Sr3Mg3Sn2O (P1); r²SCAN; calculated energy band gap 0.00 eV
Zn2SeTe (Cm), neutral Se vacancy (site 1 of 3), 36-atom cell, from the pure elements; r²SCAN (remark: doubtful: it includes the strain energy of another functional's geometry); defect formation energy 3.68 eV